1. a free-standing (110) film of 8 cation layers cut from monoclinic (P21/c) ZrO2, with 1 × (O replaced by 2 Cl) on each face per 39 Å² cell: LDA on r²SCAN+rVV10 geometries (remark: not checked against measurements) γ_surf (mean of both faces, relative to the crystal and free HCl and H2O at 0 K) 0.65 J m⁻², E_form referenced to monoclinic P21/c bulk and free molecular HCl and H2O at 0 K 194.6 meV per cation, ΔE per O → 2 Cl exchange vs. the bare slab (HCl in, H2O out, negative if favorable) -2.203 eV, unsigned vacuum potential jump ΔV_vac between opposite faces 0.00 eV
2. diamond cubic Si (Fd-3m), Ge on Si's site next to Zn on Si's site, charge -1, spin 1/2, about Cs symmetry, nucleus: Si with 4 Si at 2.35 to 2.36 Å, 3.81 Å from the atom with the most spin: HSE06 hybrid DFT (remark: sensitive to the k-mesh; the isotropic part lacks core polarization) ²⁹Si A-tensor principal component of least magnitude -11.3 MHz, ²⁹Si hyperfine parameter A2 (principal values ordered by magnitude) -11.8 MHz, ²⁹Si HF tensor principal value Aii (largest in magnitude) -25.3 MHz
3. transition state of the gas-phase reaction MoOF4 + Si(NH2)(OSiH3)3 → MoO(NHSi(OSiH3)3)F3 + HF, singlet path; second reactant: a molecular model of an amino group on oxide; surface modeled: silicon oxynitride: ωB97X-D3(BJ) length of the breaking Mo–F bond 2.30 angstrom, Mayer bond order for the Mo-F bond being cleaved 0.39, length of the breaking H–N bond 1.33 angstrom, Mayer bond order for the H-N bond being cleaved 0.35, d(Mo–N) of the forming bond 2.08 angstrom, Mayer bond index for the forming Mo-N bond 0.78
4. organosilica glass (SiCOH) with equimolar CH3 and Si (model composition Si22C22O33H66), reaction Si-O + HF → Si-F + H-O of one molecule with one Si-O bond, attack on Si bonded to 3 O and 1 C, cleaving one typical 1.62 Å bond to O that bridges 2 Si at 150°: r²SCAN on r²SCAN+rVV10 geometries (remark: barely checked against measurements; the glass is a bond-switching model; probably about 0.2 eV too low, to judge by coupled cluster on molecules) ETS (vs. free gas + empty glass) 0.97 eV, reaction barrier measured from the molecule's most stable state beside the bond 1.37 eV
5. transition state for diffusion of H into the Al-terminated θ-CuAl2(001) surface, H overlayer of areal density 9.6 nm⁻² (7 atoms per cell), most weakly held atom between its optimal sites on the surface and no more than 2.15 Å beneath it, remainder left adsorbed: rev-vdW-DF2 (remark: the saddle leads to a state with another adatom moved) H height above the topmost atoms of the clean surface -0.90 angstrom, shortest H–Al distance 1.92 angstrom, distance from H to its nearest H neighbor in the adlayer 2.86 angstrom, partial charge on H from Bader analysis -1.02 e
6. cleavage of the B–N bond by HF in water for the B(OH)2-NHSiH3 cluster model of SiBN, associative pathway, 3 additional explicit waters, etchant concentration 1 mol/L: B3LYP-D4/C-PCM (remark: this method missed its lab check) Gibbs free energy increase at 25 °C between the two points that define the ωB97M-V barrier 74.0 kJ mol⁻¹
7. SiC (No. 186), mode I cleavage on (0001), 4H, interlayer spacing 1.89 Å at the cut, complementary Si- and C-terminated faces: r²SCAN+rVV10 on r²SCAN geometries (remark: not checked against measurements; may depend on the slab's thickness) Griffith work of fracture after relaxation in a 1×1 in-plane cell (both fracture surfaces together) 7.44 J m⁻², rigid W_sep (both faces together, unrelaxed) 7.95 J m⁻²
8. gas-phase dissociative electron attachment e⁻ + tBuSH → StBu⁻ + H, parent molecule: tert-butanethiol: r²SCAN-D4//ωB97X-D3(BJ) (remark: not checked against measurements) Eth (thermochemical, 0 K) 1.66 eV
9. amorphous InGaZnO4 containing an H_i defect, sample #3, 168 atoms: HSE06 + transition-state theory with r²SCAN prefactors (remark: a learned potential made the glass; the activation energy is too high, to judge by measurements) log₁₀(D / cm² s⁻¹) in charge state +1 at 100 °C -22.4, log₁₀(D / cm² s⁻¹) in charge state +1 at 200 °C -17.9, log₁₀(D / cm² s⁻¹) in charge state +1 at 300 °C -15.0, log₁₀(D / cm² s⁻¹) in charge state +1 at 400 °C -13.0
10. thermal ALD of IrAl on Al/Ir-terminated IrAl(110) from Ir(EtCp)(cod), then AlH(CH3)2, doses: 10 Pa for 2 s then 100 Pa for 10 s, with 5 s purges, cod: 1,5-cyclooctadiene: a mean-field microkinetic model on optB88-vdW//rev-vdW-DF2 (worse than guessing on published processes) (remark: this model missed its lab check; the model has no sink for the precursor's carbon, so any that stays limits growth; the cycles deposit an excess of the co-reactant's metal, with solid C favoured; the co-reactant alone keeps depositing its own metal) net Al deposition per ALD cycle at 300 °C 1.4 atoms/nm², net Ir deposition per ALD cycle at 300 °C 0.00 atoms/nm², net Al deposition per ALD cycle at 400 °C 89 atoms/nm², net Ir deposition per ALD cycle at 400 °C 0.00 atoms/nm²
11. the reaction CH3OH* → CH3* + OH* on Si-terminated tetragonal MoSi2(112): r²SCAN+rVV10//rev-vdW-DF2 (remark: not checked against measurements) ΔE_rxn (species adsorbed separately) -2.37 eV
12. gas-phase EI fragmentation Ru(O2CH)2 + e⁻ → [O2CH]⁺ (rearrangement ion) + Ru(O2CH) + 2e⁻: r²SCAN-D4//ωB97X-D3(BJ) (remark: not checked against measurements) Eth (thermochemical, 0 K) 12.25 eV
13. thermal ALD of RuAl on Al-terminated RuAl(100) from RuCp2, then Al(N(CH3)2)3, then H2, doses: 10 Pa for 2 s then 100 Pa for 10 s then 100 Pa for 10 s, with 5 s purges: a mean-field microkinetic model on rev-vdW-DF2 (worse than guessing on published processes) (remark: this model missed its lab check; the model has no sink for the precursor's carbon, so any that stays limits growth; the cycles deposit an excess of the co-reactant's metal, with solid C favoured; the co-reactant alone keeps depositing its own metal) net Al deposition per ALD cycle at 300 °C 17 atoms/nm², net Ru deposition per ALD cycle at 300 °C 0.00 atoms/nm², net Al deposition per ALD cycle at 400 °C 2400 atoms/nm², net Ru deposition per ALD cycle at 400 °C 0.027 atoms/nm²
14. TiN (Fm-3m), C on N's site at the coherent twin boundary through the cations on (111): r2SCAN meta-GGA Bader charge on C at the site closest to the fault plane -1.94 e, nearest-neighbour distance of C at the site closest to the fault plane 2.079 angstrom, QTAIM charge of C at a site remote from the fault -1.98 e, distance between C and its closest neighboring atom, far from the fault 2.099 angstrom, relaxation volume at a bulk-like site far from the fault plane 1.2 Å3
15. gas-phase abstraction Al(CH3CH(CH3)O)(CH3)2 + OH → Al(CH3CH(CH2)O)(CH3)2 + H2O: transition-state theory with Eckart tunneling on ωB97M-V//ωB97X-D3(BJ) (remark: in ωB97M-V at 300 °C it's limited by collisions, so only an upper bound; overstated, as the saddle lies below the reactants; the pair may be trapped as a complex) common logarithm of the high-pressure limiting rate coefficient in cm³ molecule⁻¹ s⁻¹ at 100 °C -9.2, common logarithm of the high-pressure limiting rate coefficient in cm³ molecule⁻¹ s⁻¹ at 200 °C -9.2, common logarithm of the high-pressure limiting rate coefficient in cm³ molecule⁻¹ s⁻¹ at 300 °C -9.2, common logarithm of the high-pressure limiting rate coefficient in cm³ molecule⁻¹ s⁻¹ at 400 °C -9.4
16. free-standing (110) slab of tetragonal (P42/nmc) HfO2 with 2 cation layers, orientation given for a 3.6 × 3.6 × 5.2 Å bulk cell, each surface carrying 2 adsorbed H2O per 26 Å²: r²SCAN+rVV10 (remark: not checked against measurements; sensitive to the arrangement of H) unsigned vacuum potential jump ΔV_vac between opposite faces 0.01 eV
17. ionization of aqueous C5H2F6O2 to C5HF6O2⁻ and H⁺, ligand, in any protonation state: hexafluoroacetylacetonate: PBE0-D3(BJ)/SMD//B3LYP-D4 with no outer waters and a literature proton hydration energy (remark: the same calculation in ωB97M-V/SMD missed its lab check; the method's mean absolute error on like measurements is 3.8 log units) pKa (25 °C) 1.8
18. amorphous indium-gallium oxide (1:5 In:Ga), O atom (bonded to 3 Ga at 1.81 to 1.93 Å) (the lower in coupling of 2 such), melt-quench model no. 2, without defects: r²SCAN with semicore states (remark: such values missed their lab check; a learned potential made the glass) ¹⁷O quadrupole coupling constant (C_Q) 3.93 MHz
19. Al at the Rh(111)/TiN(111) coincidence interface with N-terminated TiN, solute coverage 1 atom per 1.00 nm², 16:13 coincidence cell, 13.9° rotation, TiN strained -0.4% and -0.4%: RPBE (remark: the same calculation in r2SCAN missed its lab check; an idealized interface, with no sites tried inside the TiN) Rice-Wang change in work of separation per solute atom, solute on the TiN fracture surface (negative if embrittling) 0.49 eV
20. NH3 adsorbed on GaAs(110), with one OH on each top Ga and one H on each top As, coverage 0.74 per nm², intact: HSE06-D3//r²SCAN+rVV10 (remark: not checked against measurements; the surface is metastable, as it has a lower form; at best metastable, as a reacted form is lower in r2SCAN+rVV10; a bond of the surface opens) adsorption energy (negative if bound) -0.62 eV
21. gaseous AlH3(OMe2), name: (dimethyl ether)trihydridoaluminium: ωB97M-V//ωB97X-D3(BJ) (remark: not checked against measurements; the ion is at best metastable; a dipole-bound anion wouldn't show in this basis) adiabatic EA with the anion optimized to a complex of weakly interacting fragments -0.52 eV
22. gaseous Si(NEt2)⁻, triplet, anion of: (diethylamido)silicon: ωB97X-D3(BJ) (remark: a ground state's spin is unsure; more diffuse functions might bind the anion more) vibrational zero-point energy 3.759 eV
23. gaseous AlBr3(OMe2)⁻, doublet, in loosely held pieces, anion of: tribromo(dimethyl ether)aluminium: ωB97X-D3(BJ) Al-Br distance (min.) 2.349 angstrom, aluminum–oxygen distance 5.074 angstrom
24. trilayer with MoS2 outer layers and a WS2 middle layer, arranged AbA CaC AcA starting from the lowest layer, anion positions in capital letters, lowest plane first, strained to remove the lattice mismatch: r²SCAN+rVV10 (remark: not checked against measurements) lattice constant 3.172 angstrom, in-plane biaxial strain of the MoS2 layer 0.02 %, in-plane biaxial strain of the WS2 layer -0.04 %, areal binding energy per interlayer interface 22.08 meV/Å^2, electrostatic potential of the top vacuum region relative to the bottom one 55.6 mV, out-of-plane 2D polarisation (positive upwards) 0.492 pC/m
25. amorphous indium-zinc oxide (1:3 In:Zn), O atom (bonded to 1 In and 3 Zn; to 1 In and 4 Zn without the defect; 2.60 Å from the defect) at interstitial H (charge -1; as H on metal; nearest metals Zn at 1.6 Å, Zn at 1.7 Å, Zn at 2.6 Å, Zn at 2.6 Å and Zn at 2.8 Å): r2SCAN meta-GGA (remark: such values missed their lab check; a learned potential made the glass; usually not the lowest form at this charge; includes a lasting rearrangement of the glass) ¹⁷O quadrupole coupling constant (C_Q) 2.06 MHz, EFG asymmetry parameter η 0.45
26. α-AlF3 (11-20) surface, reaction Al* + 3 F* + Sn(acac)2(g) → Al vacancy + AlF2(acac)(g) + SnF(acac)(g) at a top Al atom (originally bonded to 5 F), 1.39 nm² surface cell: ωB97M-V//r²SCAN+rVV10 (remark: r2SCAN+rVV10 missed its lab check on which materials etch) energy change of the overall reaction per etched atom 2.70 eV
27. the reaction CCHCHO* + O* → CCHCO* + OH* on Ru(0001): r²SCAN+rVV10//rev-vdW-DF2 (remark: not checked against measurements) ΔE_rxn (species adsorbed separately) 0.56 eV
28. Si2N2O (Cmc21), B on Si's site, charge +1, spin 1, about C1 symmetry, nucleus: N with 1 B at 1.63 Å and 2 Si at 1.82 Å, with the most spin: r²SCAN on HSE06 geometries (remark: in a test radical the isotropic part was over 25% off the all-electron value) ¹⁴N isotropic hyperfine coupling constant 25.6 MHz, dipolar hyperfine coupling T of ¹⁴N (A∥ = A_iso + 2T) 17.9 MHz
29. atomic Br adsorbed on bare cubic TaN(100), distorted, coverage 0.65 per nm²: r²SCAN+rVV10 (remark: the thin slab distorts; the surface is metastable, as it has a lower form) net Bader charge of the adsorbate -0.65 e, adsorbate-induced work-function shift, Δφ 0.48 eV, adsorbate spin magnetic moment from Hirshfeld partitioning (absolute value) 0.00 μ_B
30. gaseous OCH3, name: methoxy radical: ωB97M-V//ωB97X-D3(BJ) proportion of O 2p character in the extra electron's orbital in the optimised anion structure 81 %, proportion of H 1s character in the extra electron's orbital in the optimised anion structure 16 %, root-mean-square radius of the excess electron's orbital at the optimized anion geometry 1.3 angstrom
31. CH3N(CH3)CH2C(CH3)O adsorbed on the Cu(111) surface: r²SCAN+rVV10//rev-vdW-DF2 (remark: the same calculation in rev-vdW-DF2 missed its lab check on binding energies) harmonic free energy of adsorption at 10 Pa and 200 °C 0.19 eV, harmonic free energy of adsorption at 10 Pa and 300 °C 0.47 eV, harmonic free energy of adsorption at 10 Pa and 400 °C 0.74 eV
32. cleavage of the Hf–O bond by aqueous OH⁻ in the Hf(OH)3-OHf(OH)3 cluster model of HfO2, 4 additional explicit water molecules, 1 M etchant, hydrolysis: B3LYP-D4/C-PCM (remark: this method missed its lab check; the metal has fewer neighbors than in many solids, so may react far more easily than its film; the metal may hold too few waters; ωB97M-V's barriers on metals are below measured ones; forms with a further bridge, which can be much lower, were left out) Gibbs free energy increase at 25 °C between the two points that define the ωB97M-V barrier 45.2 kJ mol⁻¹